First-principles data

Crystal, Symmetry, measured, Functional, Result
copper thiophosphate (Cu3PS4), No. 6, -, rSCAN, calculated E_gap 0.00 eV
wurtzite indium(III) nitride, No. 186, "band gap = 0.7 eV (wurtzite, 298 K, approximate)", B3LYP, calculated lowest direct band-gap energy E_dir 1.001 eV
FeCo, No. 187, "FeCo (phase not stated): density = 8031 kg/m³, or 8.031 g/cm³", PBEsol, cell parameter a 2.423 Å; unit-cell parameter c 3.862 Å; ρ 9.707 g/cm3; average nearest-neighbour interatomic distance 2.385 Å; shortest interatomic distance involving Co 2.385 Å
rock-salt VC, Fm-3m, "shear modulus = 157 GPa (298 K), Young's modulus = 422 GPa", revPBE, DOS within ~0.2 eV of EF 0.587 states/eV per atom; mean magnitude of the group velocity on the Fermi surface 4.514 10⁵ m/s; polycrystalline shear modulus in the Voigt-Reuss-Hill approximation 207.8 GPa; E_Hill 505.7 GPa; c11 621.4 GPa; c12 135.3 GPa